Calculated properties

formula, system, theory, remark, result
the gas-phase addition Nb((CH3)3CN)(N(CH3)2)3 + HCl → Nb((CH3)3CNH)(N(CH3)2)3Cl, -, ωB97X-D3(BJ), -, entropy of the singlet transition state relative to the separated reactants at 298 K and 1 bar -141.4 J/(mol K); ZPE contribution to ΔH‡ relative to the separated reactants on the singlet surface 0.2 kJ/mol
homogeneous gas reaction of RhCl(PF₃) with N₂O yielding RhOCl(PF₃) and N₂ by transfer of an oxygen atom, -, ωB97X-D3(BJ), -, entropy of activation along the spin-triplet route from free reactants at 298 K (1 bar standard state) -138.7 J/(mol K); ZPE(TS) − ZPE(separated reactants) for the triplet channel -3.8 kJ/mol
gas-phase reaction Si(CH3)3(N(CH3)2) + SiF(OSiH3)3 → SiF(CH3)3 + Si(OSiH3)3(N(CH3)2), second reactant: a molecular model of a fluoride; surface modeled: silica, ωB97X-D3(BJ), -, entropy of the singlet transition state relative to the separated reactants at 298 K and 1 bar -248.9 J/(mol K); ZPE contribution to ΔH‡ relative to the separated reactants on the singlet surface 13.0 kJ/mol
gas-phase reaction Ru(C2H5)Cp(CO)2 + Si(OH)(NH2)3 → Ru(OSi(NH2)3)Cp(CO)2 + C2H6, second reactant: a molecular model of a silanol on nitride; surface modeled: silicon nitride, ωB97X-D3(BJ), -, entropy of the singlet transition state relative to the separated reactants at 298 K and 1 bar -189.4 J/(mol K); ZPE contribution to ΔH‡ relative to the separated reactants on the singlet surface -10.3 kJ/mol
the gas-phase abstraction Ir(EtCp)(cod) + H → Ir(cyclo[C(CHCH3)CHCHCHCH])(cod) + H2, "cod: 1,5-cyclooctadiene", ωB97X-D3(BJ), -, "molar activation entropy from infinitely separated reactants along the doublet reaction path at 1 bar and 298 K -94.3 J/(mol K); ΔZPE‡ (doublet, relative to separated reactants) -7.4 kJ/mol"
bimolecular gas-phase exchange MoO₂I₂ + SiH(CH₃)₃ → MoH(O)₂I + SiI(CH₃)₃, -, ωB97X-D3(BJ), -, entropy of the singlet transition state relative to the separated reactants at 298 K and 1 bar -172.4 J/(mol K); ZPE contribution to ΔH‡ relative to the separated reactants on the singlet surface 2.5 kJ/mol
protonolysis reaction Ti(CH₃)Cl₃(g) + HCl(g) → TiCl₄(g) + CH₄(g), -, ωB97X-D3(BJ), -, entropy of the singlet transition state relative to the separated reactants at 298 K and 1 bar -148.6 J/(mol K); ZPE contribution to ΔH‡ relative to the separated reactants on the singlet surface 3.0 kJ/mol
gas-phase reaction Mo(N(CH3)2)4 + SiH3OH → Mo(N(CH3)2)3(OSiH3) + HN(CH3)2, "second reactant: a molecular model of a lone silanol, in its smallest model; surface modeled: silica", ωB97X-D3(BJ), -, entropy of the singlet transition state relative to the separated reactants at 298 K and 1 bar -173.0 J/(mol K); ZPE contribution to ΔH‡ relative to the separated reactants on the singlet surface 1.1 kJ/mol
the gas-phase reaction HfCpCl3 + Si(NH2)(OSiH3)3 → Hf(NH2)CpCl2 + SiCl(OSiH3)3, second reactant: a molecular model of an amino group on oxide; surface modeled: silicon oxynitride, ωB97X-D3(BJ), "another of the model's groups binds in the highest saddle, which may lie too low", entropy of the singlet transition state relative to the separated reactants at 298 K and 1 bar -276.7 J/(mol K); ZPE contribution to ΔH‡ relative to the separated reactants on the singlet surface 13.2 kJ/mol
the gas-phase protolysis RhCl(CO)2 + CH3CH(CH3)OH → Rh(CH3CH(CH3)O)(CO)2 + HCl, -, ωB97X-D3(BJ), -, entropy of the singlet transition state relative to the separated reactants at 298 K and 1 bar -192.5 J/(mol K); ZPE contribution to ΔH‡ relative to the separated reactants on the singlet surface -10.4 kJ/mol
reaction Nb(CH₃)₃Cl₂(g) + SiH₄(g) → Nb(SiH₃)(CH₃)₃Cl(g) + HCl(g), -, ωB97X-D3(BJ), -, entropy of the singlet transition state relative to the separated reactants at 298 K and 1 bar -144.7 J/(mol K); ZPE contribution to ΔH‡ relative to the separated reactants on the singlet surface 2.0 kJ/mol
reaction SiH₂Cl₂(g) + Si₂H₆(g) → SiH₃SiH₂Cl(g) + SiH₃Cl(g), -, ωB97X-D3(BJ), -, entropy of the singlet transition state relative to the separated reactants at 298 K and 1 bar -165.9 J/(mol K); ZPE contribution to ΔH‡ relative to the separated reactants on the singlet surface 8.2 kJ/mol